DFT results

Within PET-MAD-S 1.6 (machine-learned potential), tetragonal Mo<sub>2</sub>RuIr<sub>5</sub>Al<sub>4</sub> [I4/mmm, no. 139] (-1.6% strain applied along the [100] axis) is found to have a lowest Γ-point phonon frequency excluding acoustic modes (imaginary reported as negative) of -113.6 cm-1. tetragonal BeZnGe<sub>2</sub>As<sub>4</sub> [I-42m, no. 121] was studied in PET-OMAD-S (machine-learned potential), where its lowest Γ-point phonon frequency excluding acoustic modes (imaginary reported as negative) equals 79.52 cm-1, its Tr(κ<sub>L</sub>)/3 at 300 K equals 24.39 W m-1 K-1, its lattice contribution to the thermal conductivity normal to the c axis at 300 K equals 25.71 W m-1 K-1, its κ<sub>L</sub>,c(300 K) equals 21.75 W m-1 K-1 and its κ<sub>l</sub>,avg (300 K, no isotope scattering) equals 25.44 W m-1 K-1. Within DFT (PBEsol), tetragonal MgCd<sub>4</sub>Te<sub>5</sub> [I-4, no. 82] is found to have a lowest Γ-point phonon frequency excluding acoustic modes (imaginary reported as negative) of 39.99 cm-1. rhombohedral PbSi<sub>4</sub>C<sub>5</sub> [R3m, no. 160] was studied in PET-OMat-S+D3(BJ) (machine-learned potential), where its lowest Γ-point phonon frequency excluding acoustic modes (imaginary reported as negative) equals 71.19 cm-1, its Tr(κ<sub>L</sub>)/3 at 300 K equals 100.2 W m-1 K-1, its lattice contribution to the thermal conductivity normal to the c axis at 300 K equals 138.4 W m-1 K-1, its κ<sub>L</sub>,c(300 K) equals 23.82 W m-1 K-1 and its κ<sub>l</sub>,avg (300 K, no isotope scattering) equals 107.9 W m-1 K-1. trigonal LaCdSi<sub>2</sub> [P-3m1, no. 164] was studied in r2SCAN meta-GGA, where its lowest Γ-point phonon frequency excluding acoustic modes (imaginary reported as negative) equals 48.16 cm-1. Within r2SCAN meta-GGA, orthorhombic GaAl<sub>3</sub>AsSb<sub>3</sub> [Amm2, no. 38] (P = 2 GPa) is found to have a lowest Γ-point phonon frequency excluding acoustic modes (imaginary reported as negative) of 49.06 cm-1. Within r2SCAN meta-GGA, Ag2CO3 [P21/m] (+1.5% biaxial strain in the (010) plane, other dimensions held) is found to have a lowest Γ-point phonon frequency excluding acoustic modes (imaginary reported as negative) of 12.28 cm-1. antiperovskite Ca<sub>3</sub>NBi (P = 0.5 GPa) was studied in DFT (PBEsol), where its lowest Γ-point phonon frequency excluding acoustic modes (imaginary reported as negative) equals 98.51 cm-1, its Tr(κ<sub>L</sub>)/3 at 300 K equals 5.076 W m-1 K-1 and its κ<sub>l</sub>,avg (300 K, no isotope scattering) equals 5.141 W m-1 K-1. tetragonal AlInN<sub>2</sub> [P-4m2, no. 115] was studied in PBEsol+D4, where its lowest Γ-point phonon frequency excluding acoustic modes (imaginary reported as negative) equals 202.4 cm-1. monoclinic CsRb<sub>5</sub>Au<sub>2</sub>Br<sub>4</sub> [C2/m, no. 12] ((001) in-plane biaxial strain of -1%) was studied in DFT (PBEsol), where its lowest Γ-point phonon frequency excluding acoustic modes (imaginary reported as negative) equals 32.10 cm-1, its mean electronic dielectric constant ε<sub>∞</sub> equals 3.005 and its orientationally averaged refractive index in the long-wavelength limit equals 1.734. monoclinic GaCl [C2/m, no. 12] was studied in HSE06+D3, where its lowest Γ-point phonon frequency excluding acoustic modes (imaginary reported as negative) equals 71.46 cm-1. Within r2SCAN meta-GGA, rhombohedral B<sub>2</sub>PSb [R3m, no. 160] is found to have a lowest Γ-point phonon frequency excluding acoustic modes (imaginary reported as negative) of 156.3 cm-1, a Tr(κ<sub>L</sub>)/3 at 300 K of 148.1 W m-1 K-1, a lattice contribution to the thermal conductivity normal to the c axis at 300 K of 162.2 W m-1 K-1, a κ<sub>L</sub>,c(300 K) of 119.9 W m-1 K-1 and a κ<sub>l</sub>,avg (300 K, no isotope scattering) of 180.1 W m-1 K-1.